Formula; Space group; System; Method; Result; experiment
Mg2ZnO3; P-1; neutral O vacancy (site 2 of 4), 24-atom cell, from the pure elements; DFT-PBEsol; defect formation enthalpy ΔH_f 6.02 eV; -
orthorhombic AuLiS; Fddd, no. 70; -; DFT-HSE06; "calculated largest energy gap near the Fermi level 2.267 eV; calculated highest occupied to lowest unoccupied eigenvalue gap 2.267 eV"; -
hcp Sc; P6_3/mmc, no. 194; (0001) surface, 10.3 Å thin film; DFT (LDA); work function φ 3.60 eV; Sc (hcp, P63/mmc): work function 3.5 eV
η2-AlCu; C2/m; (010) surface, 8.0 Å film; MACE-MPA-0 (machine-learned potential); E_surf 1.19 J m⁻²; -
orthorhombic MoW; Cmmm, no. 65; -; WC; electronic DOS in a window of about ±0.2 eV centered on the Fermi energy 0.550 states/eV per atom; -
Cu6GaSn; P-6m2; neutral Cu vacancy (site 2 of 2), 24-atom cell, from the pure elements; PET-OMAD-S (machine-learned potential); defect formation enthalpy ΔH_f 0.49 eV; -
W4BO; I-4m2; (100) surface, 6.5 Å film; RPBE; electronic DOS in a window of about ±0.2 eV centered on the Fermi energy 0.454 states/eV per atom; -
Cu2TlSe2; I4/mmm; S substituting for Se, 10% S; DFT-PBEsol; electronic DOS in a window of about ±0.4 eV centered on the Fermi energy 0.461 states/eV per atom; -